Simulation summary

According to r2SCAN+rVV10, a free-standing (111) slab of polar orthorhombic (Pca21) HfO2 with 3 cation layers (polar axis [001], adsorbed species: OH⁻ (positive face) and H⁺ (negative face), 1 each per 45 Å²) (remark: not checked against measurements) has an ECoN in cation layer 1 (numbered from the positive face of the polarization) of 6.1, an ECoN in cation layer 2 (numbered from the positive face of the polarization) of 6.7 and an ECoN in cation layer 3 (numbered from the positive face of the polarization) of 5.9.
According to r2SCAN+rVV10, a free-standing (0001) film of 9 cation layers cut from layered hexagonal (P63/mmc) AlN (indexed on a 3.3 × 3.3 × 4.1 Å cell, bare) (remark: not checked against measurements) has an effective CN in cation plane 1, numbered from the surface inward and averaged over both faces of 3.9, an effective CN in cation plane 2, numbered from the surface inward and averaged over both faces of 4.6, an effective CN in cation plane 3, numbered from the surface inward and averaged over both faces of 4.7, an effective CN in cation plane 4, numbered from the surface inward and averaged over both faces of 4.7 and an effective CN in cation plane 5, numbered from the surface inward and averaged over both faces of 4.7.
According to r2SCAN+rVV10, a free-standing (110) slab of polar orthorhombic (Pca21) Hf0.5Zr0.5O2 with 8 cation layers (polar c axis, layer-by-layer Hf/Zr ordering, 4 adsorbed H2O per face per 37 Å² surface unit cell) (remark: not checked against measurements) has an effective CN in cation plane 1, numbered from the surface inward and averaged over both faces of 6.7, an effective CN in cation plane 2, numbered from the surface inward and averaged over both faces of 6.5, an effective CN in cation plane 3, numbered from the surface inward and averaged over both faces of 6.8 and an effective CN in cation plane 4, numbered from the surface inward and averaged over both faces of 6.7.
According to r2SCAN+rVV10, the 4-cation-layer unsupported (100) slab of anatase TiO2 (space group I41/amd) (adsorbate-free) (remark: not checked against measurements) has an effective CN in cation plane 1, numbered from the surface inward and averaged over both faces of 4.6 and an effective CN in cation plane 2, numbered from the surface inward and averaged over both faces of 5.6.
According to r2SCAN+rVV10, a free-standing (110) slab of tetragonal (P42/nmc) ZrO2 with 6 cation layers (indexed in a 3.6 × 3.6 × 5.2 Å basis, double-sided NH3 adsorption, 2 per side per 26 Å² cell) (remark: not checked against measurements; it may have no barrier to the lower form; only metastable) has an effective CN in cation plane 1, numbered from the surface inward and averaged over both faces of 6.6, an effective CN in cation plane 2, numbered from the surface inward and averaged over both faces of 6.4 and an effective CN in cation plane 3, numbered from the surface inward and averaged over both faces of 6.7.
According to r2SCAN+rVV10, a substrate-free (010) film of beta-Ga2O3 (C2/m) made up of 10 cationic layers (indexed in a 12.2 × 3.0 × 5.8 Å basis, double-sided H2O adsorption, 4 per side per 69 Å² cell) (remark: not checked against measurements) has an effective CN in cation plane 1, numbered from the surface inward and averaged over both faces of 4.4, an effective CN in cation plane 2, numbered from the surface inward and averaged over both faces of 4.9, an effective CN in cation plane 3, numbered from the surface inward and averaged over both faces of 4.9, an effective CN in cation plane 4, numbered from the surface inward and averaged over both faces of 4.9 and an effective CN in cation plane 5, numbered from the surface inward and averaged over both faces of 4.9.
According to r2SCAN+rVV10, a free-standing (001) film of 9 cation layers cut from rutile (P42/mnm) GeO2 (bare) (remark: not checked against measurements) has an effective CN in cation plane 1, numbered from the surface inward and averaged over both faces of 4.0, an effective CN in cation plane 2, numbered from the surface inward and averaged over both faces of 5.8, an effective CN in cation plane 3, numbered from the surface inward and averaged over both faces of 5.9, an effective CN in cation plane 4, numbered from the surface inward and averaged over both faces of 6.0 and an effective CN in cation plane 5, numbered from the surface inward and averaged over both faces of 6.0.
According to r2SCAN+rVV10, a free-standing (100) film of 3 cation layers cut from body-centred tetragonal (P42/mnm) GaN (indexed on a 5.5 × 5.5 × 3.2 Å cell, bare) (remark: not checked against measurements) has an effective CN in cation plane 1, numbered from the surface inward and averaged over both faces of 3.3 and an effective CN in cation plane 2, numbered from the surface inward and averaged over both faces of 3.8.